* Cl6NiPt (R3): r2SCAN+rVV10 calculated band gap 1.98 eV